Computed values

C2GeInSc4 in #187 was studied in DFT-r2SCAN, where its density of electronic states at εF equals 0.26 per eV per atom.

LiRh2Si2 in P4/mbm was studied in DFT-r2SCAN, where its density of electronic states at εF equals 0.21 per eV per atom.

Within DFT-r2SCAN, CaZn2GaGe in Imm2 is found to have a density of electronic states at εF of 0.18 per eV per atom.

Within DFT-r2SCAN, MgS10Ti5 in #2 is found to have a density of electronic states at εF of 0.46 per eV per atom.

NSiTi3 in #63 was studied in DFT-r2SCAN, where its density of electronic states at εF equals 0.46 per eV per atom.

Sc4SiN3 in P63/mmc was studied in DFT-r2SCAN, where its density of electronic states at εF equals 0.14 per eV per atom.

AlNSc3 in #65 was studied in DFT-r2SCAN, where its density of electronic states at εF equals 0.53 per eV per atom.

Within DFT-r2SCAN, CaScPt2Ga2 in P-3m1 is found to have a density of electronic states at εF of 0.56 per eV per atom.

Within DFT-r2SCAN, Ti2VRh5 in Pbam is found to have a density of electronic states at εF of 0.53 per eV per atom.

Within DFT-r2SCAN, InZr8 in #139 is found to have a density of electronic states at εF of 0.96 per eV per atom.

Within r2SCAN+rVV10, PuSe4SnTl2 in #10 is found to have a density of electronic states at εF of 0.40 per eV per atom.

Within DFT-r2SCAN, HfZr2N in Immm is found to have a density of electronic states at εF of 0.45 per eV per atom.

NiPd2Sn4 in #166 was studied in DFT-r2SCAN, where its density of electronic states at εF equals 0.34 per eV per atom.

PtRh6 in #12 was studied in DFT-r2SCAN, where its density of electronic states at εF equals 1.31 per eV per atom.

Within DFT-r2SCAN, Ir5Mg in #155 is found to have a density of electronic states at εF of 1.17 per eV per atom.

La6NiRh2 in #14 was studied in DFT-r2SCAN, where its density of electronic states at εF equals 1.05 per eV per atom.